DFT results

r2SCAN run on molybdenum (Mo) (Im3̄m), free-standing (100) slab, 0.63 nm thick,, 4 monolayers (remark: this method missed its lab check on elements' work functions; magnetic here, unlike the bulk, perhaps spuriously) finished: workfunction ϕ = 3.74 eV
rev-vdW-DF2 run on adlayer of NH₂ on the Al termination of Al₃Ti(110), surface cell area 1.4 nm² (remark: the surface itself rearranges) finished: eΦ at an adsorbate coverage of 8.6 per nm² = 2.47 eV, eΦ at an adsorbate coverage of 10.0 per nm² = 2.44 eV, average net Bader charge on each adsorbate at 10.0 nm^-2 = -0.91 e, eΦ at an adsorbate coverage of 11.4 per nm² = 2.37 eV, average net Bader charge on each adsorbate at 11.4 nm^-2 = -0.90 e